Computed values

Mg3In4Al (I4/mmm, No. 139) by r²SCAN -> shear modulus 15.0 GPa, Young's modulus 40.8 GPa, Poisson ratio 0.36, density 5.21 g/cm³, hydrostatic bulk modulus 48.7 GPa, universal anisotropy index 0.27
Ag3NpF8 (I4/mmm) by r2SCAN+U -> mean Bader basin volume (Ag) 17.4 Å³, mean Bader basin volume (Np) 15.3 Å³, mean Bader basin volume (F) 13.1 Å³
Cs2EuP4O12 (I-4, No. 82) by r²SCAN -> site moments (Eu) 6.82 μB
SrRhPdSnSb (P4/nmm, No. 129) by r²SCAN -> density 7.94 g/cm³
Fe(SO4)2 (C2/m, No. 12) by r2SCAN+U+rVV10 -> electron mass (at 17° from [10−1]) 2.1 m_e, electron mass (along b) 9.1 m_e
Ca2CdO3 (Immm, No. 71) by r²SCAN -> formation energy -2.58 eV/atom
ScZrGe (P-62m, No. 189) by r²SCAN -> nearest neighbours (Sc–Ge) 2.71 Å, nearest neighbours (Zr–Ge) 2.95 Å
C16H14BrNO2 (P21, No. 4) by r2SCAN+rVV10 -> field gradient Vzz (N) -9.68 ×10²¹ V/m², field gradient's asymmetry (N) 0.28, quadrupole coupling size (N) 4.78 MHz, highest NQR line (N) 3.92 MHz, field gradient Vzz (Br) 73.6 ×10²¹ V/m², field gradient's asymmetry (Br) 0.06
SrCa2Mg (P4mm, No. 99) by r²SCAN -> mean interband ε2 from 800 to 2500 nm 22
Ni6AlAs (P4/mmm) by r²SCAN -> volume 11.0 Å³/atom
CuMn2O6 (P-31m, No. 162) by r2SCAN+U -> density 5.31 g/cm³
ScIr2Ga (Fm-3m, No. 225) by r²SCAN -> volume 15.0 Å³/atom